Simulation summary

Q: What does PBEsol give for HfZr3Ti2N6 [Cm] (+0.5% biaxial strain in the (001) plane)?
A: The mean density of states in a window of roughly ±0.4 eV centred on E_F is 0.378 states/eV per atom, the total energy per atom referenced to zero strain is 0.951 meV per atom and the half-trace of the in-plane stress tensor (compression negative) is 2.695 GPa.

Q: What does r²SCAN+SOC give for WTiNb₂O₈ [Cm]?
A: The mean density of states in a window of roughly ±0.4 eV centred on E_F is 0.325 states/eV per atom.

Task: estimate the optB88-vdW result for VTa2NbO8 [Imm2].
Answer: mean density of states in a window of roughly ±0.4 eV centred on E_F 0.398 states/eV per atom, spin polarization near the Fermi level 27.69 % and maximum spin magnetic moment on a single atom 1.987 μB

Task: estimate the LDA (VWN) result for orthorhombic W₂C.
Answer: mean density of states in a window of roughly ±0.4 eV centred on E_F 0.488 states/eV per atom

Q: What does LAK give for hexagonal FeTe [P6₃/mmc] (P63/mmc starting geometry)?
A: The mean density of states in a window of roughly ±0.4 eV centred on E_F is 0.780 states/eV per atom, the spin polarization near the Fermi level is -40.40 % and the maximum spin magnetic moment on a single atom is 2.437 μB.
Experimentally, FeTe (P4/nmm) has an ordered moment of 2 μB (for Fe, approximate, slightly off-stoichiometric).

Q: What does LDA give for MoReS₂Se₂ [Pm]?
A: The mean density of states in a window of roughly ±0.4 eV centred on E_F is 0.385 states/eV per atom.

Task: estimate the LAK result for Ti₅ZrN₆ [C2/m] ((001) plane strained biaxially by -1%).
Answer: mean density of states in a window of roughly ±0.4 eV centred on E_F 0.404 states/eV per atom

Task: estimate the PBE result for Ni₃CoSi₈ [C2/m] (strained +2.4% in shear between [010] and [100]).
Answer: mean density of states in a window of roughly ±0.4 eV centred on E_F 0.218 states/eV per atom, total energy per atom referenced to zero strain 1.194 meV per atom and stress in shear 1.175 GPa

Q: What does PBE give for TaSiC₂ [P3m1] ((101̄0) plane strained biaxially by -1%)?
A: The mean density of states in a window of roughly ±0.4 eV centred on E_F is 0.314 states/eV per atom, the total energy per atom referenced to zero strain is 3.708 meV per atom and the half-trace of the in-plane stress tensor (compression negative) is -4.386 GPa.

Q: What does WC give for CrRe2O9 [P4/mmm] (on the lattice of WRe2O9) (remark: doubtful)?
A: The mean density of states in a window of roughly ±0.4 eV centred on E_F is 0.252 states/eV per atom.

Q: What does PBE give for WCrN₂ [P6₃/mmc] (remark: doubtful)?
A: The mean density of states in a window of roughly ±0.4 eV centred on E_F is 0.633 states/eV per atom.

Q: What does LDA give for Fe₅MnSe₆ [P3̄m1]?
A: The mean density of states in a window of roughly ±0.4 eV centred on E_F is 1.066 states/eV per atom, the spin polarization near the Fermi level is -3.18 % and the maximum spin magnetic moment on a single atom is 2.445 μB.